rhombohedral I1 Li2 O6 Y1 (R-3, No. 148), (11-20) surface, 10.3 Å film by hybrid DFT (HSE06) => theoretical lowest direct band-gap energy E_dir 3.169 eV
Y2CI2 (R-3m), N substituting for C, 1 in 7 by DFT (LDA) (remark: doubtful: it includes the strain energy of another functional's geometry) => ΔE_sub -3.27 eV
tetragonal Ag-Cu-Zn compound AgCu4Zn5 (P4/mmm, No. 123) by r²SCAN+D3(BJ)-ATM => mean density of states in a window of roughly ±0.2 eV centred on EF 0.244 states/eV per atom
In2ZrF6 (C2/m), Cl substituting for F (site 1 of 2), 1 in 18 by hybrid DFT (HSE06) => theoretical largest spacing between adjacent energy levels near the Fermi level 3.950 eV, theoretical gap between the highest occupied and lowest unoccupied levels 3.950 eV
trigonal Sr-Pt-Sn compound Sr2PtSn6 (P-3m1, No. 164), (0001) surface, 18.0 Å film by hybrid DFT (HSE06) (remark: doubtful: it includes the strain energy of another functional's geometry) => surface formation energy 0.65 J/m^2
Ca2MgO3 (Immm), (010) surface, 11.6 Å film by hybrid DFT (HSE06) => electron affinity (EA) 0.94 eV
hexagonal Zr4InN3 (zirconium indium nitride) (P6_3/mmc, No. 194) by hybrid DFT (HSE06) => mean density of states in a window of roughly ±0.4 eV centred on EF 0.223 states/eV per atom
tetragonal Ru-Ni-Cu-Al compound Ru2NiCuAl4 (I4mm, No. 107), (100) surface, 4.0 Å film by DFT (r2SCAN) => theoretical band gap 0.00 eV
Sc-Pd-Sn compound ScPd2Sn, thin (10-10)-oriented layer, about 12 Å thick (on the ordered crystal's own axes), with Ni for the outermost Pd by hybrid DFT (HSE06) => theoretical band gap 0.00 eV
trigonal Sr-Mg-Au-Ga compound SrMgAu2Ga2 (P-3m1, No. 164) by DFT (LDA) (remark: doubtful) => mean density of states in a window of roughly ±0.4 eV centred on EF 0.391 states/eV per atom
triclinic Cd4 S1 Se4 Zn1 (P1, No. 1) by DFT (r2SCAN) => electron effective mass 0.11 m0
In3Te4 (R-3m), Cd substituting for In (site 1 of 2), 1 in 12 by r²SCAN+D3(BJ) => ΔE_sub 0.04 eV
delta-FeAl3Si2 (Pbcn, No. 60), Bi on the Si site, 1 in 8 by hybrid DFT (HSE06) => ΔE_sub 1.70 eV
tetragonal Y-Sc-Pd compound YSc4Pd5 (P4/mmm, No. 123), (101) surface, 9.8 Å film by DFT-PBEsol => mean density of states in a window of roughly ±0.2 eV centred on EF 0.671 states/eV per atom
rhombohedral Co-Ni-Cu compound Co3Ni2Cu2 (R3m, No. 160) by DFT (r2SCAN) => mean density of states in a window of roughly ±0.4 eV centred on EF 0.801 states/eV per atom, spin polarization near EF -66.00 %, highest spin moment of any atom 1.948 μB
trigonal LaZrNi2Ge2 (lanthanum zirconium nickel germanide) (P-3m1, No. 164), (11-20) surface, 8.3 Å film by hybrid DFT (HSE06) => work function φ 3.90 eV
rhombohedral Ti-V-Mo compound Ti2VMo2 (R-3m, No. 166), (0001) surface, 13.5 Å film by HSEsol (remark: doubtful: it includes the strain energy of another functional's geometry) => surface formation energy 2.69 J/m^2
Ca2Ir3ZnGa4 (P-4m2) by r²SCAN+SOC => mean density of states in a window of roughly ±0.4 eV centred on EF 0.444 states/eV per atom
rhombohedral Ni-Cu-Al compound NiCuAl3 (R3m, No. 160), neutral Al vacancy (next to 6 Al, 3 Cu and 3 Ni), 35-atom cell, from the pure elements by N12 (remark: doubtful: it includes the strain energy of another functional's geometry) => formation enthalpy 1.70 eV
monoclinic Cu-Zn-In compound Cu6Zn6In (C2/m, No. 12) by HISS => mean density of states in a window of roughly ±0.4 eV centred on EF 0.157 states/eV per atom
AgAl7 (R-3m), (11-20) surface, 5.7 Å film by HSEsol => work function φ 4.28 eV
rhombohedral NaAg2AlF6 (sodium silver aluminum fluoride) (R-3, No. 148), neutral H at an interstitial site, 30-atom cell by LMBJ => total spin magnetic moment of the cell 1 μB, highest spin moment of any atom 0.262 μB
cubic Ba1 Mo1 Ni1 O6 Sr1 (F-43m, No. 216) by r²SCAN+rVV10 => highest spin moment of any atom 1.678 μB
tetragonal CaZn6Ge2 (calcium zinc germanide) (P4/mmm, No. 123) by hybrid DFT (HSE06) => mean density of states in a window of roughly ±0.4 eV centred on EF 0.218 states/eV per atom